R3m-structured InGaZnO$_4$ with 7.7×10²⁰ Si atoms per cubic centimeter in place of 6.25% of its Ga atoms, crystalline, Ga and Zn in distinct layers, ordered neutral dopants, lattice constants fixed at pristine r2SCAN values, SOC neglected by TASK on r2SCAN geometries (remark: not checked against measurements) => free electrons per dopant 1
R3m-structured InGaZnO$_4$ with 7.7×10²⁰ Sn atoms per cubic centimeter in place of 6.25% of its In atoms, crystalline, Ga and Zn in distinct layers, ordered neutral dopants, lattice constants fixed at pristine r2SCAN values, SOC neglected by r²SCAN (remark: not checked against measurements) => free electrons per dopant 1
SiGe (F-43m) at a substitutional Bi doping level of 7.3×10²⁰ cm⁻³ (Si-site dopant fraction x = 3.12%), ordered alloy, periodically repeated neutral dopants, lattice constants fixed at the undoped r2SCAN values, no SOC by r²SCAN (remark: not checked against measurements) => free electrons per dopant 1
InAs (F-43m) at a substitutional Se doping level of 2.8×10²⁰ cm⁻³ (As-site dopant fraction x = 1.56%), periodically repeated neutral impurity, at the pure host's r2SCAN+rVV10 lattice constants, SOC not included by r²SCAN (remark: not checked against measurements) => free electrons per dopant 1
4H-SiC (P63mc) doped with 3.8×10²⁰ cm⁻³ P (0.781% of the C sublattice), periodic neutral impurity centers of 3m symmetry, pseudo-cubic site with a first shell of 4 Si, pristine r2SCAN lattice vectors, non-SOC calculation by TASK on r2SCAN geometries (remark: not checked against measurements; another form is close in energy, and other methods may prefer it) => free electrons per dopant 1
SiGe (F-43m) with Sb on 6.25% of the Si sites (1.5×10²¹ cm⁻³), ordered alloy, periodic array of neutral dopants, at the undoped r2SCAN lattice, no spin-orbit coupling by r²SCAN (remark: not checked against measurements) => free electrons per dopant 1
ZnO (space group P6_3mc) doped with 8.8×10²⁰ cm⁻³ of Al replacing 2.08% of the Zn atoms, regularly spaced neutral dopants, constrained to the pristine r2SCAN cell, no SO coupling by TASK on r2SCAN geometries (remark: not checked against measurements) => free electrons per dopant 1
β-Ga2O3 (C2/m) with Hf on 1.67% of the Ga sites (6.3×10²⁰ cm⁻³), periodic array of neutral dopants, site beside 6 O, at the undoped r2SCAN lattice, no spin-orbit coupling by LAK on r2SCAN geometries (remark: not checked against measurements) => free electrons per dopant 1
O-substituted GaN (P63mc, N-site dopant fraction 6.25%, dopant concentration 2.7×10²¹ cm⁻³), regularly spaced neutral dopants, constrained to the pristine r2SCAN cell, no SO coupling by HSE06 on r2SCAN geometries (remark: not checked against measurements) => free electrons per dopant 1, theoretical undoped band-gap energy E$_{g0}$ 3.199 eV
Si (Fd-3m) with Bi on 0.463% of the Si sites (2.3×10²⁰ cm⁻³), periodic array of neutral dopants, at the undoped r2SCAN lattice, no spin-orbit coupling by TASK on r2SCAN geometries (remark: not checked against measurements) => free electrons per dopant 1
ZnO (P63mc) with Br on 6.25% of the O sites (2.6×10²¹ cm⁻³), periodic array of neutral dopants, at the undoped r2SCAN lattice, no spin-orbit coupling by LAK on r2SCAN geometries (remark: not checked against measurements) => free electrons per dopant 1
InGaZnO$_4$ in the R3m structure with 25% Sc occupancy of the Zn positions (dopant density 3.1×10²¹ cm⁻³), crystalline, Ga and Zn in distinct layers, ordered neutral dopants, lattice constants fixed at pristine r2SCAN values, SOC neglected by LAK on r2SCAN geometries (remark: not checked against measurements) => free electrons per dopant 1